[hybrid DFT (HSE06)] Ti2IrO5 [C2/m, No. 12], neutral point defect Vac(Ti) (site 2 of 2), simulation box of 48 atoms: density of states within about 0.4 eV of the Fermi level = 0.029 states/eV per atom, spin polarisation near the Fermi level = 44.78 %, net spin moment of the cell = 2 μB, largest spin moment on one atom = 0.660 μB
[DFT (LDA)] CuO (copper(II) oxide) [P42/mmc, No. 131], point defect P(O), 25% P-doped: density of states within about 0.4 eV of the Fermi level = 0.326 states/eV per atom
[DFT-PBEsol] Fe3Ni20B6 [Fm-3m, No. 225], neutral point defect Vac(B), simulation box of 29 atoms: density of states within about 0.4 eV of the Fermi level = 0.886 states/eV per atom, spin polarisation near the Fermi level = -26.26 %, net spin moment of the cell = 13.03 μB, largest spin moment on one atom = 3.072 μB
[AM05] Ca2AgCu4As3 [P-4m2, No. 115], neutral point defect Vac(As) (4-fold site), simulation box of 30 atoms: density of states within about 0.4 eV of the Fermi level = 0.314 states/eV per atom
[r2SCAN+SOC] Hf4GaGeC2 [P-6m2]: density of states within about 0.4 eV of the Fermi level = 0.304 states/eV per atom
[AM05] ZrNi2Si2 [I4/mmm, No. 139], point defect Ti(Zr), 1 out of 5: density of states within about 0.4 eV of the Fermi level = 0.634 states/eV per atom
[mBEEF] NiAs-type titanium monoselenide: density of states within about 0.4 eV of the Fermi level = 0.667 states/eV per atom
[BEEF-vdW] NiSb2 (nickel diantimonide) [Pa-3, No. 205]: density of states within about 0.4 eV of the Fermi level = 0.388 states/eV per atom